Simulation summary

According to DD-RSH-CAM, V_O in triclinic Li4WO5 in P-1 (site 2i at 0.28 0.01 0.25) (remark: further charges may be stable) has a transition level above valence band (+2/+1) of 4.82 eV, a transition level below conduction band (+2/+1) of 1.81 eV, a transition level above valence band (+1/0) of 5.41 eV and a transition level below conduction band (+1/0) of 1.23 eV.

At the HSE06 level, the (C_O–H_i) defect complex in monoclinic hafnium(IV) oxide (remark: C_O–H_i(+5) may not be converged) shows a transition level above valence band (+5/+3) of 2.05 eV and a transition level below conduction band (+5/+3) of 3.63 eV.

According to HSE06, N_O in double perovskite strontium aluminum niobate has a transition level above valence band (+1/0) of 1.22 eV, a transition level below conduction band (+1/0) of 3.30 eV, a transition level above valence band (0/-1) of 1.46 eV and a transition level below conduction band (0/-1) of 3.05 eV.

At the HSE06 level, Ga on Mg's site next to Li on Mg's site in MgO in Fm-3m shows a transition level above valence band (+1/0) of 0.04 eV, a transition level below conduction band (+1/0) of 6.50 eV, a transition level above valence band (0/-2) of 6.10 eV and a transition level below conduction band (0/-2) of 0.44 eV.

At the DD-RSH-CAM level, Ge_i in gamma-dicalcium germanate (remark: further charges may be stable) shows a transition level above valence band (+4/+2) of 3.63 eV, a transition level below conduction band (+4/+2) of 4.06 eV, a transition level above valence band (+2/+1) of 4.80 eV, a transition level below conduction band (+2/+1) of 2.89 eV, a transition level above valence band (+1/0) of 5.56 eV and a transition level below conduction band (+1/0) of 2.13 eV.

According to r2SCAN with HSE06 band edges, Pb_i in macedonite (lead(II) titanate) (remark: further charges may be stable) has a transition level above valence band (+1/0) of 2.76 eV and a transition level below conduction band (+1/0) of 0.30 eV.

At the r2SCAN with HSE06 band edges level, Al_Ge in pyrochlore yttrium digermanate in Fd-3m (remark: further charges may be stable) shows a transition level above valence band (0/-1) of 0.98 eV and a transition level below conduction band (0/-1) of 4.21 eV.

According to DD-RSH-CAM, Zr_La in orthorhombic LaYTe3 in Cmcm has a transition level above valence band (+1/0) of 0.59 eV and a transition level below conduction band (+1/0) of 0.02 eV.

According to r²SCAN, the (Al_Ga–V_In) defect complex in monoclinic InGaZnO4 (indium gallium zinc oxide) in P2/m (an ordered alloy) (remark: the host may rearrange around Al_Ga–v_In(0); Al_Ga–v_In(-2) can rearrange into a lower defect; Al_Ga–v_In can rearrange into a lower defect) has a transition level above valence band (0/-2) of 0.28 eV.

According to HSE06, V_S in spinel magnesium thioindate (remark: further charges may be stable) has a transition level above valence band (+2/0) of 2.04 eV and a transition level below conduction band (+2/0) of 0.71 eV.

At the HSE06 level, Se vacancy in Ag2GaBSe4 in I-4 shows a transition level above valence band (+2/0) of 0.58 eV, a transition level below conduction band (+2/0) of 1.35 eV, a transition level above valence band (0/-1) of 1.80 eV, a transition level below conduction band (0/-1) of 0.14 eV, a transition level above valence band (-1/-2) of 1.88 eV and a transition level below conduction band (-1/-2) of 0.05 eV.

At the r2SCAN+rVV10 with HSE06 band edges level, In_Cd in tetragonal Cd3ZnTe4 in I-42m (site 4d at 0 0.5 0.25) shows a transition level above valence band (+1/0) of 1.70 eV and a transition level below conduction band (+1/0) of 0.01 eV.

At the HSE06 level, V_Cu in hexagonal Ca2CuZn2P3 in P63/mmc shows a transition level above valence band (0/-1) of 0.02 eV and a transition level below conduction band (0/-1) of 0.87 eV.

At the HSE06 level, Zr on Sc's site in zircon-type ScVO4 in I41/amd (remark: further charges may be stable) shows a transition level above valence band (+1/0) of 3.52 eV and a transition level below conduction band (+1/0) of 0.73 eV.

At the r2SCAN with HSE06 band edges level, Ag on Sr's site in SrAgSF in P4/nmm (remark: The perfect crystal gains by a distortion that a defect or a carrier set off in another calculation, so it is probably unstable at 0 K, and these numbers are for the undistorted form) shows a transition level above valence band (0/-1) of 0.05 eV and a transition level below conduction band (0/-1) of 2.27 eV.

According to HSE06, V_Sr in monoclinic SrGa2Ge2O8 in P21/c (remark: further charges may be stable) has a transition level above valence band (-1/-2) of 1.58 eV and a transition level below conduction band (-1/-2) of 3.56 eV.